Simulation summary

tetragonal GaAl$_8$ [I4/mmm, no. 139] by r²SCAN => shear modulus 36.7 GPa, Young's modulus 96.9 GPa, Poisson ratio 0.32, density 3.29 g/cm³, hydrostatic bulk modulus 89.3 GPa, universal anisotropy index 0.04
hexagonal Hf$_3$Zr$_3$NiSb$_2$ [P$\bar{6}$2m, no. 189] by r²SCAN => shear modulus 77.3 GPa, Young's modulus 193 GPa, Poisson ratio 0.25, density 9.80 g/cm³, hydrostatic bulk modulus 127 GPa, universal anisotropy index 0.14
tetragonal ordered In$_{0.5}$Al$_{0.5}$Se [I4/mcm, no. 140] by r2SCAN+rVV10 => shear modulus 26.6 GPa, Young's modulus 64.7 GPa, Poisson ratio 0.22, density 4.96 g/cm³, hydrostatic bulk modulus 37.7 GPa, universal anisotropy index 0.34
orthorhombic Mg$_2$TaIr$_3$ [Cmmm, no. 65] by r²SCAN => shear modulus 98.4 GPa, Young's modulus 252 GPa, Poisson ratio 0.28, density 14.6 g/cm³, hydrostatic bulk modulus 192 GPa, universal anisotropy index 0.46
tetragonal Zr$_4$Rh [I4/m, no. 87] by r²SCAN => shear modulus 42.7 GPa, Young's modulus 114 GPa, Poisson ratio 0.33, density 7.48 g/cm³, hydrostatic bulk modulus 113 GPa, universal anisotropy index 0.30
hexagonal YZr$_2$B$_6$ [P6/mmm, no. 191] by r²SCAN => shear modulus 212 GPa, Young's modulus 479 GPa, Poisson ratio 0.13, density 5.72 g/cm³, hydrostatic bulk modulus 215 GPa, universal anisotropy index 0.11
Lu3BiO3 [C2/m] by r²SCAN => shear modulus 49.9 GPa, Young's modulus 130 GPa, Poisson ratio 0.31, density 10.5 g/cm³, hydrostatic bulk modulus 111 GPa, universal anisotropy index 0.28
orthorhombic GeB$_4$O$_7$ [Pmn2$_1$, no. 31] by r²SCAN => shear modulus 127 GPa, Young's modulus 292 GPa, Poisson ratio 0.15, density 3.81 g/cm³, hydrostatic bulk modulus 139 GPa, universal anisotropy index 0.11
cubic Nb$_2$CrRu [Fm$\bar{3}$m, no. 225] by r²SCAN => shear modulus 95.4 GPa, Young's modulus 252 GPa, Poisson ratio 0.32, density 9.23 g/cm³, hydrostatic bulk modulus 238 GPa, universal anisotropy index 0.86
orthorhombic Tb$_3$Ag$_3$Ga$_8$ [Immm, no. 71] by r²SCAN => shear modulus 51.1 GPa, Young's modulus 129 GPa, Poisson ratio 0.26, density 8.58 g/cm³, hydrostatic bulk modulus 89.3 GPa, universal anisotropy index 0.31
La3Rh2Cu2Ge2Si2 [Immm] by r²SCAN => shear modulus 63.0 GPa, Young's modulus 159 GPa, Poisson ratio 0.26, density 7.26 g/cm³, hydrostatic bulk modulus 109 GPa, universal anisotropy index 0.12
tetragonal Ti$_2$MnRh$_2$CuGa$_2$ [P$\bar{4}$m2, no. 115] by r²SCAN => shear modulus 88.5 GPa, Young's modulus 231 GPa, Poisson ratio 0.30, density 8.63 g/cm³, hydrostatic bulk modulus 196 GPa, universal anisotropy index 0.37